{"formula": "zinc-blende ZnS", "sg": "F-43m", "case": "temperature: 300", "xc": "r2SCAN meta-GGA", "lattice thermal conductivity along the most conductive direction at room temperature (BTE, r2SCAN) [W/(m K)]": 35.91, "r2SCAN-BTE orientationally averaged lattice thermal conductivity at room temperature in the isotopically pure limit [W/(m K)]": 40.37, "four-phonon contribution to the total scattering rate of heat-carrying phonons at room temperature (BTE, r2SCAN) [%]": 18.7, "r2SCAN BTE mean free path Λ50 at 50% thermal conductivity accumulation at room temperature [nm]": 288.2, "a-axis lattice thermal conductivity at room temperature (r2SCAN, phonon BTE) [W/(m K)]": 35.91, "b-axis lattice thermal conductivity at room temperature from the Boltzmann transport equation with r2SCAN [W/(m K)]": 35.91, "experimental value": "thermal conductivity 27 W/(m K) (m-ZnS grade)"}
{"formula": "Cr4Al", "sg": "R-3m", "xc": "r2SCAN meta-GGA", "density [g/cm^3]": 5.91, "E_compound − E_competing phases [meV/atom]": -21, "E_coh [eV/atom]": 3.62}
{"formula": "tetragonal ordered Mg0.5Hg0.5SnAs2", "sg": "I-4", "xc": "r2SCAN+rVV10", "net magnetization [μB/atom]": 0.00}
{"formula": "Cu3SiS4", "sg": "I-42m", "xc": "r2SCAN meta-GGA", "line resistivity at 8 nm linewidth and 300 K (square cross-section, r2SCAN with any spin-orbit coupling correction) [μΩ cm]": 83.3, "electron transport relaxation time τtr at room temperature (Drude model, r2SCAN, incl. any SOC correction) [fs]": 12.1, "phonon-limited resistivity at 77 K from the Ziman formula (r2SCAN, including any spin-orbit correction) [μΩ cm]": 8.79, "plasma energy ħω_p calculated with r2SCAN, including any SOC shift [eV]": 2.61, "d ln ρe-ph/dT at room temperature (r2SCAN, SOC-corrected where applicable) [% per K]": 0.387, "electrical resistivity anisotropy ratio (max/min)": 1.04}
{"formula": "rhombohedral Ba4Bi3TeO12", "sg": "R-3", "xc": "r2SCAN+rVV10", "ΔEf [eV/atom]": -2.13}
{"formula": "tetragonal CaCo2As2", "sg": "I4/mmm", "xc": "DFT (PBEsol)", "mean spin polarisation of the phonon-limited current [%]": -6, "highest spin polarisation of the phonon-limited conductivity along any direction [%]": 12, "abs(mean current spin polarization), e–ph scattering only [%]": 6, "intrinsic (phonon-limited) resistivity along the easy transport direction at room temperature [μΩ cm]": 17.04}
{"formula": "rhombohedral ordered CsRb1.5K0.5TaO4", "sg": "R3", "xc": "PBE0, of the electrons alone, at long wavelengths", "n": 1.568, "optical birefringence": 0.020}
{"formula": "(100)-oriented cubic PMW surface", "sg": "Pa-3", "xc": "r2SCAN meta-GGA", "surface energy σ [J/m2]": 0.58}
{"formula": "(101)-oriented tetragonal ErNiZnSi2 surface", "sg": "P4/nmm", "case": "spin-restricted", "xc": "r2SCAN meta-GGA", "work function φ [eV]": 3.50}
{"formula": "MgBeTe2", "sg": "I-42d", "case": "(102) surface", "xc": "r2SCAN+rVV10", "ionization potential [eV]": 5.76}
{"formula": "monoclinic tungstia", "sg": "P2_1/c", "case": "spin-restricted", "xc": "r2SCAN meta-GGA", "density [g/cm^3]": 7.23, "E_coh [eV/atom]": 6.44, "experimental value": "WO3 (P21/c): density 7.16 g/cm³, cohesive energy 2439.8 kJ/mol (enthalpy of atomisation at 298.15 K)"}
{"formula": "hexagonal BaAg3AuCd", "sg": "P-6m2", "case": "spin-orbit: if heavy", "xc": "the Boltzmann equation for a metal (r2SCAN, scaled by Ziman's formula, with PBEsol's spin-orbit correction)", "phonon-limited resistivity at 77 K from the Ziman formula (r2SCAN, including any spin-orbit correction) [μΩ cm]": 4.71}